CoNi5Ir (P1); r²SCAN; net magnetic moment 0.92 μB/atom
RbVMoCl6 (P3m1); HSE; net magnetic moment 0.00 μB/atom